formula; symmetry; system; functional; remark; result; experimental value
Rb2PdH6 (rubidium palladium hydride); Fm-3m, cubic; +0.8% axial strain in the [110] direction; LDA; -; average volume per atom 15.7 Å^3/atom; -
gamma-cesium lead iodide; -; biaxial ε_∥ = +0.5%, (001) plane; HSE06; -; theoretical bandgap 3.24 eV; -
Cs2SrPb2Se4 (cesium strontium lead selenide); C2/m, monoclinic; biaxial ε_∥ = -1.5%, (001) plane; PBEsol; -; "strain energy E_s 2.201 meV atom⁻¹; mean biaxial stress (tension positive) -0.681 GPa"; -
ZnPtSn; F-43m; -; r2SCAN; -; average volume per atom 19.5 Å^3/atom; -
SrCu2Cd intermetallic; R-3m, rhombohedral; -; LDA; -; "density of electronic states g(E) within roughly 0.2 eV on either side of the Fermi level 0.426 states/eV per atom; ⟨v_F⟩ 7.689 10⁵ m/s"; -
P2Te3; C2/m, monoclinic; -; r2SCAN+D3(BJ); -; average volume per atom 27.5 Å^3/atom; -
Mg6NbV2Pb3 intermetallic; C2/m, monoclinic; lattice parameters set to Mg6Ti2NbPb3 values; vdW-DF-C09; -; net magnetic moment μ 0.39 μB per atom; -
half-Heusler MgAuSn; -; -; MS0; -; formation energy per atom -0.60 eV atom⁻¹; -
InGaAl3N5 (indium gallium aluminum nitride); R3m, rhombohedral; -; vdW-DF3-opt2; doubtful: it includes the strain energy of another functional's geometry; formation energy per atom -1.00 eV atom⁻¹; -
LaRhNiZn; R3m; -; HSE03; -; theoretical bandgap 0.00 eV; -
LiO; P42/mmc; -; BLYP; -; formation energy per atom -1.34 eV atom⁻¹; Li2O2 (hexagonal, P63/mmc): formation enthalpy -636 kJ/mol
titanium; Fddd, orthorhombic; -; r2SCAN+SOC; -; "density of electronic states g(E) within roughly 0.2 eV on either side of the Fermi level 1.913 states/eV per atom; ⟨v_F⟩ 2.390 10⁵ m/s"; -
Cs2GeP2; Ibam, orthorhombic; biaxial ε_∥ = -1.2%, (100) plane; LDA; -; average volume per atom 31.3 Å^3/atom; -
Rh2PtIn intermetallic; P4/mmm, tetragonal; -; N12; -; "density of electronic states g(E) within roughly 0.2 eV on either side of the Fermi level 0.822 states/eV per atom; ⟨v_F⟩ 4.076 10⁵ m/s"; -
AlB2-type BaGa2; -; -; PBEsol; -; "density of electronic states g(E) within roughly 0.2 eV on either side of the Fermi level 0.680 states/eV per atom; ⟨v_F⟩ 2.837 10⁵ m/s; direction-averaged Drude plasma frequency 2.795 eV; in-plane Drude plasma frequency 3.126 eV; unscreened plasma frequency along c 1.972 eV; direction-averaged ρλ 24.88 10⁻¹⁶ Ω m²"; -
In5As4Sb; R3m; -1.5% uniaxial strain along [11-20]; PBEsol; -; average volume per atom 29.3 Å^3/atom; -